How well do first-principles methods describe antifluorite Na2Se?

### Cohesive energy
| source | value | notes |
|---|---|---|
| GGA-PBE | 2.67 eV/atom | calculated |
| r2SCAN meta-GGA | 2.83 eV/atom | calculated |
| r2SCAN+rVV10 | 2.91 eV/atom | calculated |
| the RPA on formation and cohesion (on r2SCAN's orbitals) | 2.77 eV/atom | calculated |
| diffusion Monte Carlo on cohesion (with LDA's fixed nodes) | 2.87 eV/atom | calculated |
| lab | 2.72 eV per atom | heats of formation |

### Lattice constant a
| source | value | notes |
|---|---|---|
| PBE0 | 6.794 Å | calculated |
| DFT-LDA | 6.645 Å | calculated |
| optB88-vdW | 6.798 Å | calculated |
| HSE06 hybrid DFT | 6.795 Å | calculated |
| vdW-DF3-opt2 | 6.778 Å | calculated |
| HSEsol | 6.75 Å | calculated |
| SCAN | 6.739 Å | calculated |
| vdW-DF-cx | 6.841 Å | calculated |
| rVV10 | 6.816 Å | calculated |
| LAK | 6.751 Å | calculated |
| GGA-PBEsol | 6.778 Å | calculated |
| r2SCAN meta-GGA | 6.77 Å | calculated |
| GGA-PBE | 6.843 Å | calculated |
| vdW-DF2 | 6.887 Å | calculated |
| lab | 6.82 Å | CaF2 type |
| lab | 6.823 Å | antifluorite |
| lab | 6.809 Å | antifluorite |